According to PET-OMat-S (machine-learned potential), SrAl₂S₄ (I422, no. 97) has a bulk modulus of 36 GPa.

At the DFT-PBEsol level, Ca₂PdIn (P4/mmm, no. 123) shows a bulk modulus of 48 GPa.

According to DFT-PBEsol, NiRhAl4 (P4/mmm) has a bulk modulus of 126 GPa.

According to SevenNet-0 (machine-learned potential), Sc5RhPd4 (P4/mmm) has a bulk modulus of 119 GPa.

At the DFT-HSE06 level, Ca₂YAgSe₄ (P2/m, no. 10) shows a bulk modulus of 57 GPa.

At the DFT-r2SCAN level, CaPb2SnS4 (P2/m) shows a bulk modulus of 59 GPa.

According to DFT-PBEsol, Y₂RhNiAl (Imm2, no. 44) has a bulk modulus of 108 GPa.

According to PET-OMat-S (machine-learned potential), Mg₂La₃Cd (Amm2, no. 38) has a bulk modulus of 31 GPa.

According to DFT-PBEsol, HfZn₃Ga₃ (R3̄m, no. 166) has a bulk modulus of 89 GPa.

At the DFT-PBEsol level, Co2Cu5Al (R-3m) shows a bulk modulus of 168 GPa.

At the DFT-r2SCAN level, Ca₂PdPtIn (C2, no. 5) shows a bulk modulus of 70 GPa.

According to DFT-PBEsol, TiRuRhAl (F4̄3m, no. 216) has a bulk modulus of 228 GPa.

According to DFT-PBEsol, Sr₄Rh₂Au₂CN (I4/mmm, no. 139) has a bulk modulus of 73 GPa.

At the DFT-PBEsol level, Cs2LiIrBr6 (P-3m1) shows a bulk modulus of 11 GPa.

According to DFT-PBEsol, Sc₂Ni₂Zn (Immm, no. 71) has a bulk modulus of 118 GPa.

At the DFT-PBEsol level, Ta₂AlC (R3m, no. 160) shows a bulk modulus of 206 GPa. As measured, Ta2AlC (MAX 211) has a bulk modulus of 251 GPa (anvil cell compression).

According to PET-OMat-S+D3(BJ) (machine-learned potential), Be₆SeS₅ (P31m, no. 157) has a bulk modulus of 38 GPa.

According to DFT-r2SCAN, KNaTaNbS₆ (P1, no. 1) has a bulk modulus of 34 GPa.

According to PET-OMat-S (machine-learned potential), Ta₈Zn (I4/mmm, no. 139) has a bulk modulus of 175 GPa.

At the DFT-HSE06 level, Zr₂Si (P6̄2m, no. 189) shows a bulk modulus of 136 GPa.

According to SevenNet-l3i5 (machine-learned potential), YNi₄GaAl₂ (R3̄m, no. 166) has a bulk modulus of 127 GPa.

At the PET-OMat-S+D3(BJ) (machine-learned potential) level, Zr₂Pt₂AlBi (I4̄2d, no. 122) shows a bulk modulus of 140 GPa.

According to SevenNet-0 (machine-learned potential), Cd₈SeTe₇ (Pmm2, no. 25) has a bulk modulus of 35 GPa.

At the DFT-PBEsol level, Ba₂MnB₂O₆ (C2/m, no. 12) (remark: not the ground state) shows a bulk modulus of 88 GPa.